Calculated properties

When ZrVAg$_{2}$Ga$_{4}$ (space group P4mm, #99) is calculated with DFT (r2SCAN), the spin polarization P close to the Fermi level is 9.99 % and the max. atomic spin moment m$_{s}$ is 2.009 μB.
When Cd substituting for Sb in CaFe4Sb12 (space group Im-3) (1 in 24) is calculated with DFT-PBEsol, the ΔE$_{sub}$ is 1.44 eV.
When substitutional W on the Nb site (next to 8 Nb) in Nb$_{9}$Mo$_{7}$ (space group Pm-3m, #221) (sublattice concentration 1/18) is calculated with hybrid DFT (HSE06), the electronic DOS in a window of about ±0.4 eV centered on the Fermi energy is 0.586 states/eV per atom.
We ran DFT (r2SCAN) on V$_{8}$Cr(101) (space group I4/mmm, #139) (film thickness 5.6 Å) and found that its average nearest-neighbor distance is 2.390 Å, its slab thickness between the outermost nuclei is 4.416 Å and its shortest interatomic distance is 2.302 Å.
We ran HISS on Ba$_{4}$ZrTa$_{2}$RuO$_{12}$ (space group R-3m, #166) and found that its computed energy gap is 3.22 eV.
When substitutional vanadium on the Sc site in hexagonal delafossite ScCuO$_{2}$ (sublattice concentration 1/8) is calculated with hybrid DFT (HSE06) (remark: doubtful: it includes the strain energy of another functional's geometry), the ΔE$_{sub}$ is 2.52 eV.
When ErPd2In (space group Fm-3m) is calculated with hybrid DFT (HSE06), the magnetization M is 0.79 μB per atom.
We ran HSE12 on the (001) surface of IrNi2 (space group I4/mmm) (10.3 Å film) and found that its workfunction is 4.68 eV.
We ran r²SCAN+D3(BJ)-ATM on neutral In on the La site in La$_{2}$Pt$_{3}$Zn$_{4}$In (space group P-4m2, #115) (30 atoms per supercell) and found that its electronic DOS in a window of about ±0.4 eV centered on the Fermi energy is 0.478 states/eV per atom.
We ran DFT (LDA) on the (100) surface of stishovite (SiO2) (space group P42/mnm) (8.4 Å film) and found that its EA is 4.10 eV. When SiO2 (phase not stated) is measured, the electron affinity is 0.9 eV.
When a substitutional Ru impurity in face-centered cubic elemental silver (sublattice concentration 1/27) is calculated with DFT-PBEsol (remark: doubtful), the electronic DOS in a window of about ±0.4 eV centered on the Fermi energy is 0.375 states/eV per atom.
When PdNiSi$_{2}$ (space group P2$_{1}$/m, #11) is calculated with DFT (r2SCAN), the K$_{0}$ is 173 GPa.
We ran DFT (r2SCAN) on substitutional Fe on the Cd site in zincblende cadmium(II) telluride (sublattice concentration 1/16) and found that its unit-cell parameter a is 6.527 Å, its avg. dopant–NN distance (4 neighbors) is 2.657 Å and its lattice volume change on a per-atom basis is -1.371 %.
We ran hybrid DFT (HSE06) on a neutral Sc vacancy in ScCo2In (space group P4/mmm) (32-atom cell) and found that its electronic DOS in a window of about ±0.4 eV centered on the Fermi energy is 0.344 states/eV per atom.
When CoNiCu$_{4}$(11-20) (space group P3m1, #156) (film thickness 6.2 Å) is calculated with DFT-PBEsol, the workfunction is 4.53 eV.
We ran DFT-PBEsol on ScHfCoCu (space group F-43m, #216) and found that its volume is 15.5 A^3/atom.
When substitutional Ru on the Lu site in lutetium vanadate (space group C2/c, #15) (sublattice concentration 1/4) is calculated with DFT-PBEsol, the computed energy of the lowest unoccupied state relative to the highest occupied state is 0.000 eV.
We ran hybrid DFT (HSE06) on Co$_{5}$Pd$_{2}$(100) (space group C2/m, #12) (film thickness 8.4 Å) (remark: doubtful: the cells may be in different spin or electronic states, so their differences needn't come from the stated change) and found that its max. atomic spin moment m$_{s}$ is 2.328 μB.
We ran r²SCAN+D3(BJ)-ATM on substitutional Zr on the Zn site in 2H-zinc(II) selenide (sublattice concentration 1/24) (remark: doubtful: the moment doesn't fit the electron count, so bands are partly filled on this k-mesh) and found that its net spin magnetic moment per cell is 1.794 μB and its max. atomic spin moment m$_{s}$ is 1.006 μB.
When neutral Nb on the Al site (next to 8 Al, 1 Nb, 1 Ti and 2 W) in TiNb$_{2}$WAl$_{12}$ (space group Cmm2, #35) (48-atom cell, μ$_{i}$ = μ$_{i}$(pure element)) is calculated with MACE-MPA-0 (machine-learned potential), the defect formation enthalpy ΔH$_{f}$ is 1.39 eV.
When BaNiSn$_{2}$(11-20) (space group R-3m, #166) (film thickness 4.3 Å) is calculated with hybrid DFT (HSE06), the electronic DOS in a window of about ±0.2 eV centered on the Fermi energy is 0.377 states/eV per atom.
We ran r²SCAN+SOC on a substitutional Zn impurity in hcp ruthenium metal (space group P6$_{3}$/mmc, #194) (sublattice concentration 1/36) and found that its electronic DOS in a window of about ±0.4 eV centered on the Fermi energy is 0.804 states/eV per atom.
When FeCoPt$_{6}$ (space group Fm-3m, #225) is calculated with MACE-MPA-0 (machine-learned potential), the polycrystalline longitudinal sound velocity is 4.578 km s⁻¹, the speed of sound (shear waves, polycrystal) is 2.309 km s⁻¹ and the θ$_{D}$ from the mean sound velocity is 313.7 K.
We ran r²SCAN+D3(BJ)-ATM on substitutional Li on the Mg site (4-fold site) in Mg$_{3}$Nb$_{6}$O$_{11}$ (space group P-3m1, #164) (sublattice concentration 1/9) and found that its ΔE$_{sub}$ is 1.14 eV.
When Mn12Si3Ge (space group Pm-3m) is calculated with DFT (r2SCAN) (remark: doubtful: the cells may be in different spin or electronic states, so their differences needn't come from the stated change), the volume is 10.9 A^3/atom.
When Mn$_{2}$AlO$_{6}$(10-10) (space group P-31m, #162) (film thickness 8.1 Å) is calculated with DFT-PBEsol, the workfunction is 6.00 eV.
When Ti6Pb2O (space group P-3m1) is calculated with DFT (LDA), the electronic DOS in a window of about ±0.4 eV centered on the Fermi energy is 1.065 states/eV per atom.
When Sc2Pd2Ga (space group Immm) is calculated with DFT-PBEsol, the E$_{f}$ is -0.84 eV atom⁻¹.
When Rh$_{4}$CoNi$_{5}$(100) (space group C2/m, #12) (film thickness 6.4 Å) is calculated with hybrid DFT (HSE06) (remark: doubtful: the run may have ended in a false, metastable or unconverged electronic or spin state), the magnetization M is 1.26 μB per atom.
When substitutional Cd on the Sn site (next to 4 Ag and 8 Cu) in Ag$_{3}$Cu$_{3}$Sn$_{2}$ (space group P4mm, #99) (sublattice concentration 1/8) is calculated with DFT (r2SCAN), the ΔE$_{sub}$ is -0.23 eV.
We ran DFT (LDA) on a neutral native Al interstitial in Nb$_{4}$AlC$_{2}$As (space group P-6m2, #187) (32-atom cell, μ$_{i}$ = μ$_{i}$(pure element)) (remark: doubtful: it includes the strain energy of another functional's geometry) and found that its defect formation enthalpy ΔH$_{f}$ is 0.66 eV.
We ran hybrid DFT (HSE06) on a neutral Al vacancy (7-fold site) in Ca$_{2}$Al$_{3}$Si$_{4}$ (space group P2$_{1}$, #4) (36 atoms per supercell) and found that its electronic DOS in a window of about ±0.4 eV centered on the Fermi energy is 0.274 states/eV per atom.